Formula & Space group & Case & Method & Remark & Result \\
\hline
oxygen-deficient tetragonal ZrO$_2$ (P42/nmc), 1.56% of O sites vacant with no charge compensation & - & coherent with the polar phase's (111) plane at +2% biaxial strain, in its own energetically preferred orientation, Zr$_{32}$O$_{63}$ simulation cell & DFT-LDA & the same calculation in r2SCAN+rVV10 missed its lab check & ΔE relative to the polar Pca2_1 film 8.9 meV per formula unit \\
OH-covered monoclinic HfO$_2$($\bar{1}$11) (2.3 terminal OH nm⁻², 2.3 bridging OH nm⁻²) & - & band of the Hf-O stretch of O bonded to Hf and Si (mixed with the skeletal bend at Si bonded to two C, N and O; one mode per cell) at the reacting site after the step O-H* + SiMe2(NMe2)2 → O-SiMe2(NMe2)* + HNMe2, computational cell 1.3 nm² in area & r2SCAN+rVV10 & not checked against measurements; the product may have lower forms; less sure, as it couples to atoms that were held & infrared intensity per cell for polarization perpendicular to the surface 30 km/mol \\
near-interfacial germanium vacancy in a SiO$_2$/Si$_{0.75}$Ge$_{0.25}$ heterostructure ((110) orientation, Si$_{0.75}$Ge$_{0.25}$ strained to match Si) & - & 2.9 Å from interface 1 on the Si$_{0.75}$Ge$_{0.25}$ side, at a site with 1 Ge and 3 Si nearest neighbours & HSE & one site in one model; the defect moves or rebonds away from this site & net spin moment, q = +2 0.00 μB; shortest Si-Ge distance across the vacancy in charge state +2 2.46 Å \\
gaseous Al(OH) & - & name: hydroxoaluminium & binary-encounter-Bethe (BEB) theory on Hartree-Fock orbitals with an ωB97M-V threshold & this method missed its lab check & peak total electron-impact ionisation cross-section 5.10 Å² \\
AlN(10$\bar{1}$0) with OH and H coadsorbed one per site on all first-layer Al and N atoms respectively & - & band of the umbrella of CH3 bonded to N (6 modes per cell) at the reacting site after the step O-H* + Hf(NMe2)4 → O-Hf(NMe2)3* + HNMe2, computational cell 0.9 nm² in area & rev-vdW-DF2 & not checked against measurements; the product may have lower forms & infrared intensity per cell for polarization perpendicular to the surface 1.0 km/mol \\
gaseous Mn(SiH3)(CO)5 & - & name: pentacarbonyl(silyl)manganese & ωB97M-V without VV10//ωB97X-D3(BJ) & - & dipole moment μ 1.33 D \\
zinc-blende GaP & No. 216 & niobium-on-gallium substitution, charge +1, spin 1/2, about D2d symmetry, nucleus: Ga with 4 P at 2.36 Å, 7.72 Å from the atom with the most spin, mean of 8 alike & r2SCAN on HSE06 geometries & the isotropic part lacks core polarization; in a test radical the isotropic part was over 25% off the all-electron value & ⁶⁹Ga isotropic hyperfine coupling 4.02 MHz; Ga-69 dipolar hyperfine constant A$_{dip}$ (A∥ = A$_{iso}$ + 2A_dip) 0.25 MHz \\
reaction Al(N(CH3)2)3* → Al(N(CH3)2)2* + N(CH3)2* on Al-terminated θ-CuAl2(001) precovered with 15.9 Al per nm² & - & slab area 1.83 × 10⁻¹⁴ cm² per cell & rev-vdW-DF2 & this method missed its lab check on clean surfaces' barriers; an adsorbed state may be short-lived; the surface itself rearranges & forward barrier E$_a$,fwd, referenced to the adsorbed reactant 0.62 eV \\
dissociation of adsorbed SiHF into adsorbed SiF and H on Pt(111) & - & - & harmonic transition-state theory on optB88-vdW//rev-vdW-DF2 & the same calculation in rev-vdW-DF2 missed its lab check on barriers; the saddle is mainly another motion than the bond's breaking & log10(k$_1$/s⁻¹), forward step, T = 200 °C 11.6; log10(k$_1$/s⁻¹), forward step, T = 300 °C 11.8; log10(k$_1$/s⁻¹), forward step, T = 400 °C 11.9; log10 of the reverse rate coefficient in s⁻¹ per surface site at 300 °C, for unit coverages of the reacting species 5.1 \\
gaseous TiF4(thf) & - & name: tetrafluoro(tetrahydrofuran)titanium & G0W0@ωB97X-D3(BJ)//ωB97X-D3(BJ) & not checked against measurements & ionisation energy of occupied level 13, counted from the highest, degenerate levels grouped 16.6 eV; ionisation energy of occupied level 14, counted from the highest, degenerate levels grouped 17.9 eV; ionisation energy of occupied level 15, counted from the highest, degenerate levels grouped 18.2 eV; ionisation energy of occupied level 16, counted from the highest, degenerate levels grouped 20.6 eV; ionisation energy of occupied level 17, counted from the highest, degenerate levels grouped 21.0 eV; ionisation energy of occupied level 18, counted from the highest, degenerate levels grouped 24.8 eV \\
Al$_2$SiO$_5$ (amorphous) & - & one Kr atom, at one cell's bottleneck, in a ring of 5 Al, 1 Si and 6 O atoms, centred 1.09 Å from the nearest atom of the undisturbed glass, closest contact Kr to Al 2.42 Å & rev-vdW-DF2 on r2SCAN+rVV10 geometries & not checked against measurements; a learned potential made the glass; bonds of the glass change & energy barrier for permeation from the gas phase to the highest saddle point on the most favourable path through the glass 5.31 eV \\
bare TiN(100) & - & C atom (bonded to O and Ru, and to Ti of the surface; one of 2 alike) of intact adsorbed RuCpEt(CO)2, coverage 0.86 per nm² & r2SCAN on r2SCAN+rVV10 geometries & - & atoms-in-molecules (AIM) charge on C in the ground state 0.52 e; Q$_{Bader}$ of C (final state, incl. core-hole charge) -0.16 e; extra electrons in the adsorbate's Bader volumes with the core hole relative to the ground state (overestimate of charge transfer) 0.97; initial-state C 1s CLS range over like atoms (max − min) 0.10 eV \\